Calculated properties

- ordered BeTe$_{0.5}$Se$_{0.5}$ (No. 122), bands: hse06, direction: fastest, kelvin: 300, field: 100, length: 50: ensemble Monte Carlo (on r2SCAN's valleys corrected by HSE06) Monte Carlo electron mobility along the field 560 cm²/(V s)
- Zn$_{2}$PI (No. 33), bands: hse06, direction: fastest, kelvin: 300, field: 100, length: 50: ensemble Monte Carlo (on r2SCAN's valleys corrected by HSE06) Monte Carlo electron mobility along the field 270 cm²/(V s)
- ordered Mg$_{0.5}$Zn$_{0.5}$O (No. 166): ensemble Monte Carlo (on r2SCAN's valleys corrected by HSE06) Monte Carlo electron mobility along the field 240 cm²/(V s), average electron energy at 300 kV/cm 0.104 eV, transient electron drift velocity averaged over the initial 50 nm at 300 kV/cm 1.79 10⁷ cm/s, electron drift velocity at 300 kV/cm 1.87 10⁷ cm/s
- BeAl$_{2}$Se$_{4}$ (No. 82), bands: hse06, direction: fastest, kelvin: 300, field: 100, length: 50: ensemble Monte Carlo (on r2SCAN's valleys corrected by HSE06) Monte Carlo electron mobility along the field 290 cm²/(V s)
- BeSiS3 (C2221), bands: hse06, direction: fastest, kelvin: 300, field: 20, length: 50: ensemble Monte Carlo (on r2SCAN's valleys corrected by HSE06) Monte Carlo electron mobility along the field 360 cm²/(V s)
- GaZn3AsS3 (Pmm2), bands: hse06, direction: fastest, kelvin: 300, field: 100, length: 50: ensemble Monte Carlo (on r2SCAN's valleys corrected by HSE06) Monte Carlo electron mobility along the field 700 cm²/(V s)
- LiGa$_{2}$AsTe$_{2}$ (No. 119), bands: hse06, direction: fastest, kelvin: 300, field: 100, length: 50: ensemble Monte Carlo (on r2SCAN's valleys corrected by HSE06) Monte Carlo electron mobility along the field 1400 cm²/(V s)
- Li$_{2}$Cd$_{3}$GeTe$_{3}$SeS$_{2}$ (No. 1), bands: hse06, direction: fastest, kelvin: 300, field: 100, length: 50: ensemble Monte Carlo (on r2SCAN's valleys corrected by HSE06) Monte Carlo electron mobility along the field 140 cm²/(V s)
- NaInP (No. 12), bands: hse06, direction: fastest, kelvin: 300, field: 100, length: 50: ensemble Monte Carlo (on r2SCAN's valleys corrected by HSE06) (remark: with couplings borrowed from higher states) Monte Carlo electron mobility along the field 250 cm²/(V s)
- copper aluminum disulfide (No. 26), bands: hse06, direction: fastest, kelvin: 300, field: 100, length: 50: ensemble Monte Carlo (on r2SCAN's valleys corrected by HSE06) Monte Carlo electron mobility along the field 620 cm²/(V s)
- Ga$_{3}$AsP$_{2}$ (No. 186), bands: hse06, direction: fastest, kelvin: 300, field: 100, length: 50: ensemble Monte Carlo (on r2SCAN's valleys corrected by HSE06) Monte Carlo electron mobility along the field 330 cm²/(V s)
- Li$_{2}$Cd$_{3}$GeTe$_{3}$Se$_{2}$S (No. 1), bands: hse06, direction: fastest, kelvin: 300, field: 100, length: 50: ensemble Monte Carlo (on r2SCAN's valleys corrected by HSE06) Monte Carlo electron mobility along the field 170 cm²/(V s)
- chalcopyrite magnesium silicon arsenide, bands: hse06, direction: fastest, kelvin: 300, field: 100, length: 50, height: 0.05: ensemble Monte Carlo (on r2SCAN's valleys corrected by HSE06, with an input set by hand) (remark: with an input chosen by hand) Monte Carlo electron mobility along the field 370 cm²/(V s)
- BeInAlS4 (I-4), bands: hse06, direction: fastest, kelvin: 300, field: 100, length: 50: ensemble Monte Carlo (on r2SCAN's valleys corrected by HSE06) Monte Carlo electron mobility along the field 230 cm²/(V s)
- LaBiO$_{4}$ (No. 15), bands: hse06, direction: fastest, kelvin: 300, field: 300, length: 50: ensemble Monte Carlo (on r2SCAN's valleys corrected by HSE06) Monte Carlo electron mobility along the field 150 cm²/(V s)
- BeAlAsTe (No. 160), bands: r2scan, direction: fastest, kelvin: 300, field: 100, length: 50: Monte Carlo on r2SCAN's valleys Monte Carlo electron mobility along the field 320 cm²/(V s)